{"compound": "monoclinic Co2FeRh6Ti3", "space_group": "C2/m", "method": "r2SCAN meta-GGA", "remark": "not the ground state; doubtful: it relaxed to a cell whose proportions differ from the given one's by over 8%", "volume [Å³ per atom]": 13.7}
{"compound": "cubic Zn7Pt", "space_group": "Fm-3m", "system": "Ni_{Pt} defect, 1 in every 4 substituted", "method": "HSE06 hybrid DFT", "substitution energy [eV]": 1.07}
{"compound": "(110)-oriented tetragonal Zn4YSr3 surface", "space_group": "P4/mmm", "system": "d_slab = 5.3 Å", "method": "HSE06 hybrid DFT", "work function [eV]": 2.78}
{"compound": "tetragonal Au9MnMg2", "space_group": "P4/mmm", "system": "V_{Au} (q = 0) defect (site 2 of 4), 24-atom simulation cell, with respect to the elemental phases", "method": "PET-OMat-S (machine-learned potential)", "formation energy [eV]": 0.69}
{"compound": "UTi2O6", "space_group": "C2/m", "system": "(010) surface, 7.5 Å film", "method": "EV93", "remark": "doubtful: the gap is so narrow that the bands may be crossed or inverted", "computed band gap [eV]": 0.12}
{"compound": "Ta2WMo2S10", "system": "neutral W-on-Ta antisite (site 1 of 2) in a sheet, 30-atom cell", "method": "HSE06 hybrid DFT", "computed widest gap near the Fermi level [eV]": 1.243, "computed gap between filled and empty levels [eV]": 0.000}
{"compound": "(11-20)-oriented rhombohedral LaRbSe2 surface", "space_group": "R-3m", "system": "d_slab = 17.6 Å", "method": "r2SCAN+D3(BJ)", "ionization energy [eV]": 4.42}
{"compound": "rhombohedral AlCr3Mn2S8", "space_group": "R-3m", "system": "Al_{Mn} (q = 0) defect, 28-atom host supercell", "method": "r2SCAN+rVV10", "net spin moment of the cell [μB]": 3.995, "largest spin moment on one atom [μB]": 4.270}
{"compound": "trigonal In3Ni2", "space_group": "P-3m1", "system": "W_{Ni} defect, 1 in every 12 substituted", "method": "AM05", "density of states within about 0.4 eV of the Fermi level [states/eV per atom]": 0.445}
{"compound": "MgTbNi", "space_group": "Cmcm", "method": "r2SCAN meta-GGA", "remark": "doubtful: it includes the strain energy of another functional's geometry", "formation energy [eV per atom]": -0.32}
{"compound": "Pb2SnS3", "space_group": "Pmmn", "system": "(010) surface, 12.4 Å film", "method": "DFT-LDA", "ionization energy [eV]": 4.64}
{"compound": "tetragonal ZnCdTe2", "space_group": "P-4m2", "system": "O_{i} (q = 0) defect, 32-atom host supercell", "method": "HSE06 hybrid DFT", "remark": "doubtful", "computed widest gap near the Fermi level [eV]": 1.789, "computed gap between filled and empty levels [eV]": 1.789}